Calculated properties

Formula & Symmetry & Case & Functional & Remark & Result \\
\hline
KCdAs & P4/nmm & - & DFT-r2SCAN & - & calculated smallest valence-to-conduction band gap at the same k-point 0.662 eV \\
BaSr3Au4Sn2 & C2 & - & SCAN+rVV10 & - & DOS near EF (about ±0.4 eV) 0.330 states/eV per atom \\
La2Rh2Au & P4/mbm & (100) surface, 11.1 Å film & HSEsol+SOC & - & calculated E_gap 0.00 eV \\
Cu8Zn4Sn4TeS11Se4 & P1 & - & mBEEF & - & calculated largest energy gap near the Fermi level 0.448 eV; calculated E_LUMO − E_HOMO 0.448 eV \\
AgIn5Sb & I4mm & (100) surface, 6.6 Å film & DFT-HSE06 & doubtful: it includes the strain energy of another functional's geometry & surface energy σ 0.33 J/m2 \\
Co2Ni5Pt3Cu6 & P1 & - & DFT-HSE06 & - & calculated E_gap 0.00 eV \\
LaZnSi & I-4m2 & neutral La self-interstitial, 30-atom simulation cell & r2SCAN+SOC & - & DOS near EF (about ±0.4 eV) 0.413 states/eV per atom \\
tetragonal molybdenum digermanide & - & Zn-on-Ge substitution, 1 in every 18 substituted & OFR2 & doubtful: the average over energy may be far from the value at the Fermi level itself, and can even change the other way & DOS near EF (about ±0.4 eV) 0.316 states/eV per atom \\
Be2CuGaSe4 & I-42m & - & DFT-PBEsol & - & harmonic average of the effective mass of holes over crystal directions 0.339 m_0; Voigt–Reuss–Hill shear modulus 39.15 GPa; Hill-averaged Young's modulus 100.2 GPa; elastic stiffness coefficient c11 110.3 GPa; elastic stiffness coefficient c12 57.21 GPa; elastic stiffness coefficient c13 59.08 GPa \\
FeCo3Ga2(101) & P4/mmm & t_film = 10.8 Å & DFT-PBEsol & - & E_vac − EF 4.32 eV \\
Sr3Au9Ag2 & C2/m & neutral Ag antisite on the Au site (8-fold site), 28-atom supercell, referenced to the pure elements & MACE-MPA-0 (machine-learned potential) & - & E_form 0.22 eV \\
HfZrNbN3 & P-6m2 & Sn substituting for Hf, 1 in 8 & r2SCAN+SOC & doubtful: it includes the strain energy of another functional's geometry & substitution energy E_sub 6.37 eV \\
Li4Ga4S4Te3Se & P1 & - & PET-OMat-S (machine-learned potential) & - & Voigt–Reuss–Hill shear modulus 17.99 GPa; Hill-averaged Young's modulus 45.98 GPa; highest Γ-point phonon frequency of the simulation cell 381.4 1/cm; formation energy referenced to the Cc phases of LiGaSTe and LiGaSSe 4.646 meV/atom; Poisson's ratio νH in the Hill approximation 0.278; speed of sound (longitudinal, polycrystalline) 3.918 km/s \\
Co2Cu2Al & R-3m & Pb-on-Al substitution, 1 in every 7 substituted & DFT-r2SCAN & doubtful: the cells may be in different spin or electronic states, so their differences needn't come from the stated change & DOS near EF (about ±0.4 eV) 0.657 states/eV per atom; net spin magnetic moment per cell 20.25 μB \\
YMn7O12 & Im-3 & Pt substituting for Mn (4-fold site), 1 in 14 & DFT-PBEsol & not the ground state & substitution energy E_sub 2.47 eV \\
wurtzite magnesium telluride & - & As-on-Mg substitution, 1 in every 18 substituted & DFT-PBEsol & - & net spin magnetic moment per cell 1 μB; largest local spin magnetic moment μ_spin 0.422 μB \\
Pb2As3O6Br & P21/m & Te-on-Br substitution, 1 in every 4 substituted & DFT (LDA) & doubtful: it includes the strain energy of another functional's geometry & substitution energy E_sub 2.85 eV \\
Nb3S4 & P-3m1 & Sb-on-Nb substitution (site 1 of 2), 1 in every 12 substituted & BEEF-vdW & - & DOS near EF (about ±0.4 eV) 0.384 states/eV per atom \\
A15 V3Ge & Pm-3n & Mo substituting for V, 8.33% Mo & DFT-PBEsol & - & DOS near EF (about ±0.4 eV) 1.187 states/eV per atom \\
Mo3Ga2B2 & Immm & - & SevenNet-0 (machine-learned potential) & - & bulk modulus B 234 GPa \\
HfZrVS6 & R3 & ultrathin sheet, layer count 1 & r2SCAN+D3(BJ) & - & total magnetic moment per atom 0.11 μB per atom \\
Cd5Se2Te3 & Imm2 & neutral Te vacancy (site 2 of 2), 30-atom cell, from the pure elements & DFT-HSE06 & - & E_form 2.80 eV \\
pentatitanium trisilicide & I4/mcm & - & DFT-r2SCAN & - & DOS near EF (about ±0.4 eV) 0.998 states/eV per atom \\
Cs2SnBrI3 & Immm & (100) surface, 11.5 Å film & DFT-PBEsol & - & ionization potential (IP) 4.59 eV \\